At the hybrid DFT (HSE06) level, MgCdGe2P4 [No. 82] shows a computed electronic band gap of 2.19 eV. At the r2SCAN+rVV10 level, copper(II) hexafluorotitanate (CuTiF6) [No. 2] shows a computed electronic band gap of 1.14 eV. According to hybrid DFT (HSE06), Cd2GeSe4 [No. 82] has a computed electronic band gap of 1.93 eV. According to r2SCAN0, ordered Sr0.25Ca0.75O [No. 221] has a computed electronic band gap of 6.11 eV. According to HSE06 with spin-orbit coupling, HgBiSb [No. 12] has a computed electronic band gap of 0.00 eV. According to hybrid DFT (HSE06), ordered In0.25Al0.75As [No. 215] has a computed electronic band gap of 2.16 eV. According to r2SCAN+rVV10, LuAl3C3 [No. 194] has a computed electronic band gap of 0.25 eV. At the DFT (r2SCAN) level, Dy2O3 [P-3m1] (remark: 4f levels left out) shows a computed electronic band gap of 4.72 eV. Experimentally, Dy2O3 (Ia-3) has a band gap of 5.0 eV. At the evGW0 level, MgHgSi2P4 [No. 82] shows a computed electronic band gap of 2.37 eV. At the DFT (LDA) level, tetragonal diplatinum silicide shows a computed electronic band gap of 0.00 eV. According to hybrid DFT (HSE06), Li2ZrN2 [P-3m1] has a computed electronic band gap of 2.82 eV. At the hybrid DFT (HSE06) level, NaBi5O8 [P-1] shows a computed electronic band gap of 3.63 eV. According to hybrid DFT (HSE06), Cd2GeSiN4 [No. 82] has a computed electronic band gap of 2.53 eV. According to G0W0 with spin-orbit coupling, NaBiTi2O6 [R3] has a computed electronic band gap of 4.02 eV. In experiments on Na0.5Bi0.5TiO3 (alloy, R3c), the optical gap is 3.03 eV (ceramic, UV-visible). According to hybrid DFT (HSE06), HgGeTe [Imm2] has a computed electronic band gap of 0.00 eV. According to hybrid DFT (HSE06), Rb2TeCl4 [No. 123] has a computed electronic band gap of 2.31 eV. According to hybrid DFT (HSE06), ordered Sn0.1Si2.9N4 [No. 6] has a computed electronic band gap of 5.42 eV. At the hybrid DFT (HSE06) level, ordered HgSe0.25S0.75 [No. 31] shows a computed electronic band gap of 0.30 eV. According to r2SCAN+rVV10, PrAsO3 [No. 11] (remark: 4f levels left out) has a computed electronic band gap of 3.15 eV. At the DFT (r2SCAN) level, TaMnB3 [No. 63] (spin-paired calculation) shows a computed electronic band gap of 0.00 eV. According to DD-r2SCANH with spin-orbit coupling, TaNbO5 [No. 62] has a computed electronic band gap of 4.99 eV. According to r2SCAN+rVV10, NiAs-type platinum monobismuthide has a computed electronic band gap of 0.00 eV. As measured, it has a band gap of 0 eV (B8_1, a metal, no gap). At the evGW0 level, LiLa(CN2)2 [No. 11] shows a computed electronic band gap of 5.44 eV. According to B3LYP, La16Bi15AlO48 [No. 146] has a computed electronic band gap of 4.78 eV. At the DFT (r2SCAN) level, ZrPd [Cmcm] shows a computed electronic band gap of 0.00 eV. According to hybrid DFT (HSE06), tetragonal zinc phosphide has a computed electronic band gap of 1.20 eV. Experiment gives it a band gap of 1.5 eV. According to hybrid DFT (HSE06), Al4C2SeS [No. 4] has a computed electronic band gap of 3.34 eV. According to hybrid DFT (HSE06), ordered ZnSe0.25S0.75 [No. 215] has a computed electronic band gap of 3.08 eV. At the hybrid DFT (HSE06) level, In7VAs8S32 [No. 82] shows a computed electronic band gap of 2.25 eV. At the hybrid DFT (HSE06) level, Y2SiO5 [C2/c] shows a computed electronic band gap of 6.17 eV. According to HSEsol, ordered MgSe0.8S0.2 [No. 71] has a computed electronic band gap of 2.69 eV. At the DD-RSH-CAM with spin-orbit coupling level, Al5Sb3Te3 [No. 25] shows a computed electronic band gap of 1.56 eV.